At the DFT (r2SCAN) level, trigonal strontium metavanadate (space group P3̄1m, trigonal) shows an E_above_hull of 80 meV per atom, a cohesive energy Ec of 5.87 eV atom⁻¹ and a density ρ of 4.15 g/cc. At the r2SCAN+U level, tetragonal Ce2 O4 Pa1 Se1 (space group P4/mmm, tetragonal) shows a shortest Ce–O distance of 2.34 Å, a shortest Pa–O distance of 2.39 Å and a shortest Ce–Se distance of 3.37 Å. At the r2SCAN+rVV10 level, triclinic C₆H₅NO₇PbS (space group P1̄, triclinic) shows a 3p orbital population per S atom (occupied states) of 1.4 and a S 3p-band center vs. VBM (occupied states) of -7.24 eV. At the DFT (r2SCAN) level, SrIrSb (space group Pnma) shows an electronic DOS at the Fermi energy of 0.53 per eV per atom. At the DFT (r2SCAN) level, Na2CuRhF8 (space group P-1) shows a calculated bandgap of 0.5 eV. At the DFT (r2SCAN) level, monoclinic Mg3 Sn2 Sr1 (space group C2/m, monoclinic) shows a shortest Mg–Sn distance of 2.83 Å and a shortest Sr–Sn distance of 3.49 Å. At the DFT (r2SCAN) level, rhombohedral iridium sesquisulfide (space group R3̄c, rhombohedral) shows an n-type DOS effective mass of 5.1 mₑ, a CB effective density of states at 300 K of 2.9e+20 per cm³, an energy difference between the first and second conduction bands of 0.03 eV, an effective mass (holes) of 1.0 mₑ, a hole DOS mass mdh of 6.9 mₑ and an effective DOS Nv (T = 300 K) of 4.6e+20 per cm³. According to r2SCAN+U, trigonal Cr2 Mn1 O8 Sr1 (space group P3̄m1, trigonal) has a MFA critical temperature Tc of 22 K and an asymptotic Curie temperature of 22 K.